Computed values

Formula & Space group & System & Functional & Remark & Result & measured \\
\hline
GaCo2Cr & P4/mmm, No. 123 & neutral vacancy on the Co sublattice (VCo), 32-site supercell, all Δμ = 0 relative to the elemental phases & PBEsol & - & formation energy 1.8 eV & - \\
TiMnRhCo & F-43m & (110) surface, 6.3 Å film & MACE-MPA-0 (machine-learned potential) & - & surface energy 1.9 J/m2 & - \\
periclase (magnesium oxide) & - & - & HSE06 & - & theoretical widest gap near the Fermi level 6.594 eV; theoretical gap between filled and empty levels 6.594 eV & band gap 7.77 eV (rocksalt, 300 K) \\
corundum-type indium oxide & R-3c, No. 167 & Sr-on-In substitution (SrIn), substituted fraction x = 1/16 & HSE06 & doubtful: it includes the strain energy of another functional's geometry & substitution energy 0.7 eV & - \\
NiCo2Rh (110) & P4mm, No. 99 & 3.6 Å thin film & PBEsol & - & surface energy 2.7 J/m2 & - \\
AlZrSc & I4mm, No. 107 & - & PBEsol & - & formation energy -0.3 eV/atom & - \\
Cu13Pt2 & P-1, No. 2 & - & r2SCAN & - & density of states within about 0.4 eV of the Fermi level 0.316 states/eV per atom & - \\
Ni5Fe4 & I4/mmm, No. 139 & - & HSE06 & - & net magnetic moment 1.8 μB/atom & - \\
Ca3PdAl3Ge2 & P-62m & - & MACE-MPA-0 (machine-learned potential) & - & bulk modulus 64 GPa & - \\
Pd5Ni7Ti2Sc2 & I-42m, No. 121 & - & PBEsol & - & theoretical band gap 0.0 eV & - \\
CuIr3Hf4 & Pmm2, No. 25 & Zn-on-Cu substitution (ZnCu), substituted fraction x = 1/4 & r2SCAN & - & substitution energy 0.0 eV & - \\
TlCaTeI & R3m, No. 160 & - & r²SCAN+rVV10 & - & mean electron effective mass 0.96 m_e & - \\
ordered Sc0.6Ga0.4N (010) & Immm, No. 71 & 6.7 Å thin film & r2SCAN & - & surface energy 1.1 J/m2 & - \\
Co9Se8 & I4/mmm & neutral Co vacancy (7-fold site), 34-atom cell & PBEsol & - & mean outward shift of the defect site's first shell of neighbours -0.014 Å; largest shift of a host atom 0.057 Å & - \\
Mg2Ag2In & P4/mbm & (100) surface, 3.8 Å film & HSE06 & - & theoretical band gap 0.0 eV & - \\
Al3CuNiPdZrHf2 & Pm, No. 6 & - & HSE06 & - & density of states within about 0.4 eV of the Fermi level 0.436 states/eV per atom; energy of mixing from Zr3PdNiCuAl3 and Hf3PdNiCuAl3 in the P-6 structure -0.934 meV/atom & - \\
Pd7B3 & P63mc, No. 186 & neutral B interstitial (B_i), simulation box of 40 atoms & r²SCAN+SOC & - & density of states within about 0.4 eV of the Fermi level 0.321 states/eV per atom & - \\
V2Pt3Se5Te5 & Cm & - & HSE06+D3(BJ) & - & theoretical band gap 0.0 eV & - \\
PdRh2Y5 & Fmmm, No. 69 & neutral antisite Pd on the Rh sublattice (PdRh), 32-site supercell, all Δμ = 0 relative to the elemental phases & HSE06 & doubtful: it includes the strain energy of another functional's geometry & formation energy 0.2 eV & - \\
NiAs-type titanium monoselenide & - & Pb-on-Ti substitution (PbTi), substituted fraction x = 1/18 & HISS & doubtful: the k-mesh, or the interpolation on it, may be too coarse & density of states within about 0.4 eV of the Fermi level 0.408 states/eV per atom & - \\
Zn2LaAs2 & P-3m1, No. 164 & - & SevenNet-0 (machine-learned potential) & - & elastic constant C44 28.19 GPa; Poisson's ratio (Hill average) 0.348; longitudinal speed of sound in a polycrystal 3.948 km/s; transverse speed of sound in a polycrystal 1.905 km/s; elastic Debye temperature 226.6 K & - \\
BiSc2SbTe6 & Cm, No. 8 & nanosheet, 2 layers thick & HSEsol & doubtful & electron affinity 4.4 eV & - \\
NiCu3PdSc & R3m, No. 160 & - & r2SCAN & - & density 8.381 g/cm³; mean distance to the nearest neighbour 2.539 Å; lattice constant a 4.813 Å; lattice constant c 11.87 Å; mean distance from Ni to its 6 nearest neighbours 2.418 Å; mean distance from Cu to its 6 nearest neighbours 2.410 Å & - \\
Sn2Sr3O7 & Cmcm, No. 63 & Au-on-Sn substitution (AuSn), substituted fraction x = 1/4 & DD-PBE0 & doubtful: the cell's symmetry or starting geometry may have kept it from a lower structure & theoretical widest gap near the Fermi level 1.272 eV; theoretical gap between filled and empty levels 0.000 eV & - \\
Al3IrMg2 (10-10) & P63/mmc, No. 194 & 4.5 Å thin film & MS-PBEl & doubtful: it includes the strain energy of another functional's geometry & surface energy 1.1 J/m2 & - \\
HgAg2SiS2Se2 & C2, No. 5 & O-on-S substitution (OS), substituted fraction x = 1/8 & r2SCAN & - & lattice constant a 12.81 Å; lattice constant b 5.661 Å; lattice constant c 5.712 Å; mean distance from the doped site to its nearest neighbour 1.592 Å; change in volume per atom -2.299 % & - \\
beta-mercury sulfide & - & Ni-on-Hg substitution (NiHg), substituted fraction x = 1/16 & HSE06 & doubtful: the moment doesn't fit the electron count, so bands are partly filled on this k-mesh & theoretical gap between filled and empty levels 0.000 eV; net spin moment of the cell 2.248 μB; largest spin moment on one atom 1.454 μB & - \\
YPd2Al & P63/mmc & neutral Al-on-Y antisite, 32-atom cell, from the pure elements & PET-MAD-S 1.6 (machine-learned potential) & - & formation energy 1.6 eV & - \\
ordered Ga0.5Al0.5Sb (100) & Pmn21, No. 31 & 17.3 Å thin film & PET-OMat-S (machine-learned potential) & - & surface energy 0.4 J/m2 & - \\
orthorhombic silicon diselenide & Ibam, No. 72 & Ir-on-Si substitution (IrSi), substituted fraction x = 1/12 & SevenNet-l3i5 (machine-learned potential) & doubtful: it includes the strain energy of another functional's geometry & substitution energy 2.6 eV & - \\
AgBS2 & - & (100)-oriented slab, thickness ≈ 13 Å, indices referred to the ordered cell, Se substituted for the outermost S & HISS & - & theoretical smallest direct gap 2.678 eV & - \\
RuLaSbO6 & P312, No. 149 & - & r²SCAN+rVV10 & - & largest spin moment on one atom 1.302 μB & - \\